Simulation summary

At the DFT (PBE) level, HfTa₂Os₄IrB₂ in P4/mbm shows a formation energy of -0.44 eV per atom.
At the r2SCAN meta-GGA level, MgAg3Au2 in R32 shows a net spin moment of 0.00 μ_B/atom.
According to r2SCAN meta-GGA, gadolinium monochloride in R3̄m has a max. atomic moment of 7.26 μB, a magnetisation μ0M of 1.57 T, a Fermi-level spin polarization magnitude of 39 % and an energy change from FM to the most stable non-FM ordering of 0.0 meV per magnetic atom.
According to r2SCAN meta-GGA, La₈Fe₂As₉ in C2/m has a formation energy of -1.52 eV per atom.
According to r2SCAN meta-GGA, W₇In in P4/mmm (spin polarization neglected) has a mean atomic volume of 16.4 A^3/atom.
At the r2SCAN meta-GGA level, LiC₂O₂ in C2/m shows a crystallographic density Dx of 1.91 g/cc, a formation energy with respect to competing phases of 294 meV per atom and a cohesion energy of 5.62 eV per atom.
According to r2SCAN meta-GGA, KRhO₃ in Pm3̄m has a crystallographic density Dx of 5.25 g/cc, a formation energy with respect to competing phases of 176 meV per atom, a cohesion energy of 3.93 eV per atom and a total density of states (TDOS) at EF of 0.28 per eV per atom.
According to HSE06 hybrid DFT, Rb₂CuC₃ in R3m has a net spin moment of 0.00 μ_B/atom.